AcCuSe$_{2}$ (Pnma) | hybrid DFT (HSE06) | calculated minimum vertical gap between the valence and conduction bands 1.53 eV
RbRh$_{2}$BiSb (001) (I4mm) | DFT (PBE) | E$_{surf}$ 0.23 J m⁻²
Pb2Ti7SnO20 (Cmm2), (010) surface | r2SCAN+rVV10 | VBM depth below vacuum (semi-local functional) 7.45 eV | depth of the conduction band minimum below the vacuum level in semilocal DFT 5.89 eV
TiC metal gate on 2.1 nm HfO$_{2}$ over a 0.5 nm SiO$_{2}$ interfacial layer (3 O-plane and 4 contact-plane sites vacant, 2 N and 1 O incorporated in the second plane) | r2SCAN | gate-source threshold voltage -0.138 V | log₁₀ of the leakage current density through the gate stack -2.15 A/cm² | gate effective work function 4.06 eV